Calculated properties

Calculations on KBeP in P63/mmc with the study of doping limits (r²SCAN, against HSE06's band edges) yield a p-type doping limit above the valence-band top of -0.16 eV and a n-type doping limit below the conduction-band bottom of -0.32 eV.
Calculations on KZnP in P63/mmc, no. 194 with the study of doping limits (r²SCAN, against HSE06's band edges) yield a p-type doping limit above the valence-band top of -0.75 eV, a n-type doping limit below the conduction-band bottom of -0.38 eV and a higher doping limit of -0.38 eV.
With the study of doping limits (r²SCAN, against HSE06's band edges), we obtain for Cu4Si5O12 in I-4, no. 82 a p-type doping limit above the valence-band top of -0.84 eV.
With the study of doping limits (r²SCAN+rVV10, against HSE06's band edges), we obtain for HgTe (mercury telluride) in Pnnm, no. 58 a p-type doping limit above the valence-band top of -0.18 eV and a n-type doping limit below the conduction-band bottom of -0.11 eV.
Calculations on Cd2Ta2O7 (cadmium pyrotantalate) in Fd-3m, no. 227 with the study of doping limits (r²SCAN, against HSE06's band edges) yield a p-type doping limit above the valence-band top of 1.61 eV and a n-type doping limit below the conduction-band bottom of -0.31 eV.
With the study of doping limits (r²SCAN+rVV10, against HSE06's band edges), we obtain for Cs2TeS2 in Cmc21, no. 36 a p-type doping limit above the valence-band top of -0.63 eV.
Calculations on WB2S4 in P3m1, no. 156 with the study of doping limits (r²SCAN+rVV10, against HSE06's band edges) yield a p-type doping limit above the valence-band top of -1.41 eV, a n-type doping limit below the conduction-band bottom of -0.21 eV and a higher doping limit of -0.21 eV.
Calculations on Ca2La2NiO6(O2) in P21/c, no. 14 with the study of doping limits (r²SCAN, against HSE06's band edges) yield a p-type doping limit above the valence-band top of 0.98 eV.
Calculations on NbS2I2 in C2/m with the study of doping limits (r²SCAN+rVV10, against HSE06's band edges) yield a p-type doping limit above the valence-band top of -0.36 eV and a n-type doping limit below the conduction-band bottom of -0.22 eV.
With the study of doping limits (r²SCAN, against HSE06's band edges), we obtain for Li6Mg6In6Te17Se in P1, no. 1 a p-type doping limit above the valence-band top of 0.96 eV, a n-type doping limit below the conduction-band bottom of 0.94 eV and a lower doping limit of 0.94 eV.
With the study of doping limits (r²SCAN+rVV10, against HSE06's band edges), we obtain for TlSbO3 in P-31c, no. 163 a p-type doping limit above the valence-band top of 0.30 eV and a n-type doping limit below the conduction-band bottom of 0.27 eV.
Calculations on La3Si6N11 in P4bm, no. 100 with the study of doping limits (r²SCAN, against HSE06's band edges) yield a p-type doping limit above the valence-band top of 1.01 eV and a n-type doping limit below the conduction-band bottom of 0.64 eV.
Calculations on lead-tin yellow type I (Pb2SnO4) in P42/mbc, no. 135 with the study of doping limits (r²SCAN, against HSE06's band edges) yield a p-type doping limit above the valence-band top of 0.13 eV and a n-type doping limit below the conduction-band bottom of -0.09 eV.
Calculations on B2AsP in Pmc21, no. 26 with the study of doping limits (r²SCAN, against HSE06's band edges) yield a p-type doping limit above the valence-band top of -1.28 eV and a n-type doping limit below the conduction-band bottom of -0.38 eV.
Calculations on Li2C2 (lithium carbide) in Cmce, no. 64 with the study of doping limits (r²SCAN, against HSE06's band edges) yield a p-type doping limit above the valence-band top of 3.46 eV and a n-type doping limit below the conduction-band bottom of -0.82 eV.
With the study of doping limits (r²SCAN+rVV10, against HSE06's band edges), we obtain for Ba2MgSe3 in Pnma, no. 62 a p-type doping limit above the valence-band top of -0.20 eV and a n-type doping limit below the conduction-band bottom of -0.31 eV.